Calculated properties

Crystal, Space group, Functional, net magnetization [μ_B/atom]
double perovskite Sr₂ScTaO₆, P2₁/c, PBE, 0.00
Sn2SiS4, Fd-3m, r2SCAN, 0.00
SrRhSn2, Cmcm, PBE, 0.00
Ti₃Ge, Pm3̄m, r2SCAN, 0.00